| Crystal | System | Functional | Remark | Shortest C–H bond length [Å] | Largest bond length d(C–H) [Å] | C–N bond length [Å] | Vertical position with respect to the top non-H surface atom prior to adsorption [Å] |
|---|---|---|---|---|---|---|---|
| amorphous Si₃N₄ with NH₂ and NH surface densities of 4.3 and 4.3 nm⁻², respectively | C atom (in a molecule with no bond to the surface; bonded to 3 H and N; one of 2 alike) of intact adsorbed SiMe3(NMe2), θ = 0.86 nm⁻² | r2SCAN+rVV10 | one small patch, and a learned potential made the glass; the surface is metastable, as it has a lower form | 1.09 | 1.10 | 1.46 | 1.2 |